Simulation summary

Compound	Space group	System	Theory	Remark	Result
Pb2Fe5O10	No. 12	-	DFT (r2SCAN)	the magnetic order is undecided	maximum local magnetic moment 3.82 μB; μ_0M_s 0.27 T; absolute DOS spin polarization at EF 0.0 %; magnetic energy difference ΔE = E_other − EFM (lowest-energy other order) -213 meV per magnetic atom
MnB2O4	No. 7	double counting: following, kelvin: 600	PBEsol+DMFT at 600 K	-	magnetic-ion character at the poorer band edge in DMFT, set to 0 if gapless or if a wide band determines the gap 66 %; DMFT average long-lived local moment per Mn atom 4.9 μB